* amorphous InGaZnO4, Ga atom (bonded to 4 O; 3.22 Å from the defect) at interstitial H (charge -1; as a hydroxyl; nearest metals Zn at 2.3 Å, Ga at 2.3 Å, In at 2.6 Å, Ga at 2.7 Å and Ga at 3.2 Å): DFT-r2SCAN (remark: such values missed their lab check; a learned potential made the glass; it may ionize in a larger cell; metals trap two of the electrons, and in HSE06 such forms are almost never as stable as charge +1; includes a lasting rearrangement of the glass) nuclear quadrupole coupling constant C_Q of ⁷¹Ga -16.9 MHz, η (EFG) 0.55